compound  space group  system  functional  remark  result  observed
Al4CuRu  P4/mmm, tetragonal  +2.25% biaxial strain in the (001) plane  MACE-MPA-0 (machine-learned potential)  -  energy relative to the unstrained cell 5.417 meV/atom; mean in-plane stress, positive in tension 2.403 GPa  -
SnTi3  Cmcm, orthorhombic  at 12 GPa  HISS  -  density of states within about 0.2 eV of the Fermi level 0.531 states/eV per atom  -
HfTiSnS6  R-3  +2.25% uniaxial strain along [11-20], other dimensions held  rev-vdW-DF2  -  energy relative to the unstrained cell 3.489 meV/atom; uniaxial stress, positive in tension 2.435 GPa  -
CrCu5  Cmmm, orthorhombic  on the lattice of CrPt5  GGA-PBEsol  -  density of states within about 0.2 eV of the Fermi level 0.466 states/eV per atom; spin polarisation near the Fermi level -2.85 %; largest spin moment on one atom 3.533 μB  -
Nb2Se4Te2Zr  P-3m1, trigonal  -  vdW-DF2  -  density of states within about 0.2 eV of the Fermi level 0.672 states/eV per atom  -
Al4CoCu3  P3m1, trigonal  -  EAM (force field)  doubtful: it relaxed to a cell whose proportions differ from the given one's by over 8%  bulk modulus 84 GPa  -
magnesium titanate perovskite  Pnma, orthorhombic  -  r²SCAN  -  onset of strong absorption (10 per μm) 3.238 eV; reflectance at 589 nm 18.70 %; refractive index at 589 nm 2.524; extinction coefficient at 589 nm 0.000; refractive index at 193 nm 2.051; extinction coefficient at 193 nm 0.846  MgTiO3 (geikielite (hexagonal), R-3): refractive index = 2.19 (mean index)
AgBr4  C2/m, monoclinic  -  r2SCAN+D3(BJ)  doubtful  density of states within about 0.2 eV of the Fermi level 0.482 states/eV per atom  -